{"compound": "rearranged form of amorphous SiO2 with OH, after adsorbing 5.5 HF per nm²", "system": "removal of one surface atom as SiF4(g), 1.45 nm² cell", "method": "r2SCAN+rVV10", "remark": "not checked against measurements; a rebuilt layer, which a real surface needn't reach; an upper bound; one patch of a glass that a learned potential made", "removal energy of the most easily removed site found, with surface species providing any ligands [eV]": 3.89}
{"compound": "adsorbed CH3NC on Al-terminated RuAl(100)", "method": "rev-vdW-DF2", "nearest surface Al distance from adsorbate C [Å]": 2.00, "nearest surface Ru distance from adsorbate C [Å]": 2.27, "nearest surface Al distance from adsorbate N [Å]": 2.01, "C–N bond length in the adsorbate [Å]": 1.46, "C–H bond length in the adsorbate [Å]": 1.10}
{"compound": "amorphous gallium-zinc oxide (1:5 Ga:Zn)", "system": "Zn atom (bonded to 4 O; 3.30 Å from the defect) at interstitial H (charge -1; as a hydroxyl; nearest metals Zn at 2.4 Å, Zn at 2.4 Å, Zn at 2.6 Å, Zn at 2.6 Å and Zn at 3.3 Å)", "method": "HSE06 on r2SCAN geometries", "remark": "such values missed their lab check; a learned potential made the glass; it may ionize in a larger cell; metals trap two of the electrons, and in HSE06 such forms are almost never as stable as charge +1; includes a lasting rearrangement of the glass", "QCC C_Q for Zn-67 [MHz]": 24.8}
{"compound": "methyl-terminated OSG (SiCOH) with Me/Si = 1.0 (Si22C22O33H66 cell)", "system": "reaction Si-O + NH3 → Si-NH2 + H-O of one molecule with one Si-O bond, transition state of attack on Si bonded to 3 O and 1 C at one representative 1.63 Å bond, displacing O bonded to 2 Si at 148° to that bond", "method": "r2SCAN+rVV10", "remark": "the glass is a bond-switching model", "QTAIM charge of the attacked Si center [e]": 3.12, "Bader charge on the leaving O atom [e]": -1.55, "q_Bader(N of the molecule) [e]": -1.49, "Bader charge q(H) of the transferred atom [e]": 0.56}
{"compound": "amorphous InGaZnO4 of low density (4.75 g/cm³)", "system": "O atom (bonded to 2 In, 1 Ga and 1 Zn; 2.44 Å from the defect) at an O vacancy (charge 0; the missing O was bonded to 3 In; nearest metals In at 1.9 Å, In at 2.1 Å, In at 2.4 Å, Ga at 3.3 Å and Ga at 3.6 Å)", "method": "LAK on r2SCAN geometries", "remark": "such values missed their lab check; a learned potential made the glass", "¹⁷O NMR quadrupolar coupling parameter C_Q [MHz]": 2.15}
{"compound": "dissociation of an isolated RuFCl molecule into RuCl and F⁻ upon capture of a free electron", "method": "ωB97M-V//ωB97X-D3(BJ)", "remark": "not checked against measurements", "minimum energy thermochemically required for the reaction at 0 K [eV]": 1.39}
{"compound": "single Bi atom on free-standing monolayer 1H-WS2 with a V_WS3 vacancy complex (one W and three neighbouring S, cut from the upper face)", "system": "adatom arriving from the upper side, at its relaxed position", "method": "r2SCAN+rVV10", "remark": "this method missed its lab check", "vertical displacement from the sheet midplane, upward positive [Å]": 1.91}
{"compound": "bare ruthenium(0001)", "system": "tetrakis(dimethylamido)hafnium adsorbed on a full inhibitor layer of methoxytrimethylsilane (bound by SiMe3(OMe) → SiC4H11O* + ½ H2; 2.5 per nm²), less one molecule per cell,, surface cell area 1.57 nm²", "method": "transition-state theory on rev-vdW-DF2//r2SCAN+rVV10", "remark": "not checked against measurements; with estimated vibrations", "log10 of the molecular desorption rate constant in s⁻¹ at 150 °C": 11.5}
{"compound": "silicon (100)-(2×1) with a single hydrogen on each dimer atom", "system": "etch step (*Ge)(*Si)(*SiH)SiF + HF(g) → (*Si)(*SiH)SiF2 + *GeH (HF breaking the Si-Ge back bond; Ge in place of one of the site's Si neighbours), 1.18 nm² supercell", "method": "ωB97M-V//r2SCAN+rVV10", "remark": "r2SCAN+rVV10 missed its lab check on barriers", "forward activation barrier starting from the adsorbed reactant [eV]": 1.67, "transition-state energy vs. reactants at infinite separation [eV]": 1.31, "energy barrier for the back reaction [eV]": 2.01}
{"compound": "decomposition of chemisorbed or physisorbed CH3N(CH2)CH2CN(CH)CH3 to surface-bound CH3N(CH)CH2CN(CH)CH3 and H on Al/Co-terminated CoAl(110)", "method": "RPBE//rev-vdW-DF2", "activation energy from the adsorbed reactant [eV]": 0.63}
{"compound": "gaseous SnH(OH)3⁺", "system": "doublet, cation of: hydridotrihydroxotin", "method": "ωB97X-D3(BJ)", "central atom–ligand distance d(Sn–H) [Å]": 1.667, "shortest center-to-ligand Sn-O distance [Å]": 1.892, "max. central atom-ligand distance d(Sn-O) [Å]": 2.012, "smallest H–Sn–O bond angle [degrees]": 115, "largest H–Sn–O bond angle [degrees]": 131, "smallest O–Sn–O valence angle [degrees]": 67}
{"compound": "Si:ZrO2, tetragonal P42/nmc, 3.12% cation-site substitution with 3.12% O-site vacancies that are not charge-compensated", "system": "zero pressure, one Zr31SiO62 SQS", "method": "r2SCAN", "remark": "the same calculation in r2SCAN+rVV10 missed its lab check", "relative energy (polar Pca2_1 phase = 0) [meV per formula unit]": -8.3}
{"compound": "GaMe3 adsorbed on bare α-Al2O3(0001)", "system": "molecular adsorption, coverage 0.73 nm⁻²", "method": "r2SCAN+rVV10", "remark": "at best metastable, as a reacted form is lower in r2SCAN+rVV10", "minimum C-Al distance between adsorbate C and surface Al [Å]": 2.10, "minimum Ga-O distance between adsorbate Ga and surface O [Å]": 2.00, "largest Δr(Ga–C) upon adsorption [Å]": 0.245, "largest Δr(C–H) upon adsorption [Å]": 0.022}
{"compound": "bare molybdenum(110)", "system": "bis(diethylamino)silane adsorbed on a full inhibitor layer of butanethiol (bound by BuSH → C4H9S* + ½ H2; 5.9 per nm²), less one molecule per cell,, surface cell area 1.54 nm²", "method": "optB88-vdW//r2SCAN+rVV10", "remark": "not checked against measurements", "molecular ΔE_ads (negative for binding) [eV]": -0.77}
{"compound": "gaseous SnMe3(NC4H8)", "system": "name: trimethyl(pyrrolidino)tin", "method": "ωB97M-V//ωB97X-D3(BJ)", "energy change of the cation on relaxation from the neutral geometry [eV]": -0.79}
{"compound": "β-silicon nitride", "system": "O interstitial complexed with the O interstitial (O_{i}–O_{i}), charge 0, C1 symmetry, atom: the defect's O with the longer distance to its nearest Si, with 2 Si as neighbours", "method": "r2SCAN", "remark": "further local modes may be missing", "Einstein wavenumber ν̃_E in the stiffest direction with the remaining atoms held fixed [1/cm]": 921, "second-highest vibrational wavenumber from the single-atom partial Hessian (all other atoms frozen) [1/cm]": 537, "lowest principal Einstein frequency of the atom with the rest of the lattice held fixed [1/cm]": 419}
{"compound": "substitutional Cl at the Ta site 4.0 Å below the Al-terminated Al3Ta(110) surface", "system": "optimized geometry has Cl off its nominal site", "method": "rev-vdW-DF2", "remark": "this method missed its lab check on pure metals", "reaction energy for substituting Cl for Ta, consuming HCl(g) and yielding ½ H2(g) and Ta(s) [eV]": 2.47}
{"compound": "the gas-phase dissociative ionization e⁻ + Sn(OH)(dmamp) → Sn(dmamp) + OH⁺ + 2 e⁻", "system": "dmamp: 1-dimethylamino-2-methyl-2-propoxo", "method": "PBE0-D3(BJ)//ωB97X-D3(BJ)", "remark": "not checked against measurements", "minimum energy thermochemically required for the reaction at 0 K [eV]": 16.96}
{"compound": "anosovite-type tantalum(V) nitride", "system": "Fe on the Ta site (Fe_{Ta}), 4c Wyckoff site, 6 N neighbors, mean distance 2.08 Å", "method": "r2SCAN with HSE06 band edges", "remark": "such peaks were too low in GaN; this method missed its lab check on levels", "emission peak energy for radiative electron capture in charge state -1 [eV]": 0.75}
{"compound": "amorphous indium-gallium oxide (1:1 In:Ga)", "system": "O atom (bonded to 2 In and 1 Ga; 2.99 Å from the defect) at an O vacancy holding two H (charge +2; as one H on metal and a hydroxyl; the missing O was bonded to 1 In and 2 Ga; nearest metals Ga at 1.8 Å, Ga at 1.9 Å, In at 2.4 Å, Ga at 3.4 Å and In at 3.8 Å)", "method": "r2SCAN", "remark": "not checked against measurements; a learned potential made the glass; without the cell's charged background, about 0.2 eV higher per unit of positive charge; with the core hole its sign may differ", "initial-state O 1s core-level shift (CLS) from the mean O binding energy in the defect-free film [eV]": 0.48, "initial-state O 1s core-level binding energy shift relative to the same atom in the defect-free structure [eV]": 0.63}
{"compound": "molybdenum disilicide", "space_group": "I4/mmm", "system": "Si vacancy hopping, self-diffusion, chemical potentials bounded by the elemental phases or spontaneous vacancy formation, competing compounds not considered", "method": "optB86b-vdW on r2SCAN geometries", "remark": "the same calculation in r2SCAN missed its lab check; may not be converged with the cell's size; diffusion in real samples may be far faster", "Mo-rich activation energy for diffusion via equilibrium vacancies [eV]": 2.10, "Si-rich activation energy for diffusion via equilibrium vacancies [eV]": 2.79}
{"compound": "one Mo atom on a perfect, vacancy-free 1H-MoSe2 ML sheet (freestanding)", "method": "rev-vdW-DF2 on r2SCAN+rVV10 geometries", "remark": "the same calculation in r2SCAN+rVV10 missed its lab check; a lower state that displaces an atom of the sheet isn't counted", "maximum binding energy over all sites, relative to the free atom (positive = bound) [eV]": 2.22}
{"compound": "bare TiN(100)", "system": "CF3COOH adsorbed, 1.16 nm² cell, gas at 10 Pa", "method": "transition-state theory on rev-vdW-DF2//r2SCAN+rVV10", "remark": "not checked against measurements", "log10 of the equilibrium fractional coverage of the molecular (non-dissociated) precursor state at 250 °C, ignoring its reactions": -2.3}
{"compound": "amorphous Al2O3 on amorphous InGaZn4O7", "system": "Zn atom (bonded to 3 O at 1.98 to 2.12 Å and 1 C at 2.00 Å; bonded to the added C; 3.6 Å into the amorphous InGaZn4O7 from the interface) at C on O's site with added H (charge -1; 1.6 Å into the amorphous InGaZn4O7 from the interface) in a stack", "method": "HSE06 ΔSCF", "remark": "atoms' shifts narrowly missed their lab check; one small model of the interface; a lower structure may be missing", "zinc 2p binding energy minus its average over the interior of the amorphous InGaZn4O7 lacking the defect [eV]": -0.84}